hexagonal CaIn$_{2}$P$_{2}$ in P6$_{3}$/mmc, No. 194
functional: r²SCAN shifted to the HSE06 gap
calculated E$_{onset}$ − E$_{g}$: 0.38 eV
E$_{onset}$ (direct absorption, α = 10/μm): 2.67 eV
direct optical absorption coefficient α at λ = 589 nm: 2.8 per μm
η$_{max}$ of an ideal 0.5 μm thick solar cell (direct transitions only): 22.1 %

orthorhombic disilver selenide in Cmcm, No. 63
functional: r²SCAN shifted to the HSE06 gap
calculated E$_{onset}$ − E$_{g}$: 0.39 eV
E$_{onset}$ (direct absorption, α = 10/μm): 2.09 eV
direct optical absorption coefficient α at λ = 589 nm: 11 per μm
η$_{max}$ of an ideal 0.5 μm thick solar cell (direct transitions only): 24.0 %

monoclinic Ba$_{3}$AsP in P2$_{1}$/c, No. 14
functional: r²SCAN+rVV10 shifted to the HSE06 gap
calculated E$_{onset}$ − E$_{g}$: 0.20 eV
E$_{onset}$ (direct absorption, α = 10/μm): 1.89 eV
direct optical absorption coefficient α at λ = 589 nm: 19 per μm
η$_{max}$ of an ideal 0.5 μm thick solar cell (direct transitions only): 26.6 %

montroydite (mercury monoxide)
functional: r²SCAN+rVV10 shifted to the HSE06 gap
calculated E$_{onset}$ − E$_{g}$: 0.54 eV
E$_{onset}$ (direct absorption, α = 10/μm): 3.72 eV
direct optical absorption coefficient α at λ = 589 nm: 0.00 per μm
η$_{max}$ of an ideal 0.5 μm thick solar cell (direct transitions only): 4.3 %

tetragonal Ga$_{2}$PoSe$_{2}$ in I4$_{1}$md, No. 109
functional: r²SCAN+rVV10 shifted to the HSE06 gap
calculated E$_{onset}$ − E$_{g}$: 0.17 eV
E$_{onset}$ (direct absorption, α = 10/μm): 2.59 eV
direct optical absorption coefficient α at λ = 589 nm: 0.00 per μm
η$_{max}$ of an ideal 0.5 μm thick solar cell (direct transitions only): 15.0 %

triclinic Hg$_{2}$OsF$_{8}$ in P-1, No. 2
functional: r²SCAN shifted to the HSE06 gap
calculated E$_{onset}$ − E$_{g}$: 0.07 eV
E$_{onset}$ (direct absorption, α = 10/μm): 1.61 eV
direct optical absorption coefficient α at λ = 589 nm: 13 per μm
η$_{max}$ of an ideal 0.5 μm thick solar cell (direct transitions only): 30.1 %

Rb2US2Br2 in I4/mmm
functional: r²SCAN+rVV10 shifted to the HSE06 gap
calculated E$_{onset}$ − E$_{g}$: 0.26 eV
E$_{onset}$ (direct absorption, α = 10/μm): 2.88 eV
direct optical absorption coefficient α at λ = 589 nm: 0.00 per μm
η$_{max}$ of an ideal 0.5 μm thick solar cell (direct transitions only): 9.2 %

C24H38Cu4I6N4O4 in P-1
functional: r²SCAN+rVV10 shifted to the HSE06 gap
calculated E$_{onset}$ − E$_{g}$: 0.25 eV
E$_{onset}$ (direct absorption, α = 10/μm): 4.54 eV
direct optical absorption coefficient α at λ = 589 nm: 0.00 per μm
η$_{max}$ of an ideal 0.5 μm thick solar cell (direct transitions only): 6.1 %

CsRhF6 in R-3
functional: r²SCAN shifted to the HSE06 gap
calculated E$_{onset}$ − E$_{g}$: 0.05 eV
E$_{onset}$ (direct absorption, α = 10/μm): 2.08 eV
η$_{max}$ of an ideal 0.5 μm thick solar cell (direct transitions only): 6.5 %

monoclinic potassium tetraiodoaurate(III) in P2$_{1}$/c, No. 14
functional: r²SCAN+rVV10 shifted to the HSE06 gap
calculated E$_{onset}$ − E$_{g}$: 0.30 eV
E$_{onset}$ (direct absorption, α = 10/μm): 1.51 eV
direct optical absorption coefficient α at λ = 589 nm: 30 per μm
η$_{max}$ of an ideal 0.5 μm thick solar cell (direct transitions only): 23.6 %

monoclinic Cs$_{3}$CuMn$_{2}$Cl$_{9}$ in C2/m, No. 12
functional: r²SCAN+U+rVV10 shifted to the HSE06 gap
calculated E$_{onset}$ − E$_{g}$: 0.00 eV
E$_{onset}$ (direct absorption, α = 10/μm): 2.04 eV
η$_{max}$ of an ideal 0.5 μm thick solar cell (direct transitions only): 31.1 %

monoclinic Tl$_{4}$GeS$_{4}$ in Cc, No. 9
functional: r²SCAN+rVV10 shifted to the HSE06 gap
calculated E$_{onset}$ − E$_{g}$: 0.23 eV
E$_{onset}$ (direct absorption, α = 10/μm): 2.83 eV
direct optical absorption coefficient α at λ = 589 nm: 0.00 per μm
η$_{max}$ of an ideal 0.5 μm thick solar cell (direct transitions only): 10.6 %